At the r²SCAN, against HSE06's band edges level, Au(i) in Sr5Ga6O14 (P2_1/c) shows a donor CTL below the CB minimum of 1.21 eV, an ionization energy of the deepest defect level, measured from the nearer band edge of 1.21 eV and an acceptor ionization energy of 3.55 eV.
According to r²SCAN+rVV10, the (10-2) surface of C6H8N4S (P21/c) has a surface energy per unit area of 0.1 J/m2.
At the r²SCAN+rVV10 level, LiBiSn3Te5 (R3m) shows a mean atomic volume of 31 A^3/atom.
At the r2SCAN level, the (114) surface plane of scheelite-type PrAsO4 shows a surface energy per unit area of 1.1 J/m2.
According to HSE06, Y2GeP (Cmcm) has a mean atomic volume of 23 A^3/atom.
At the r²SCAN+rVV10 level, BaIn2Sb4 (P21/c) shows a magnetization M of 0.0 μB per atom.
At the r2SCAN level, Ta3GeN (Cmcm) shows a magnetization M of 0.0 μB per atom.
According to r2SCAN, arsenopyrite FeAsS has an enthalpy of formation of -0.4 eV per atom.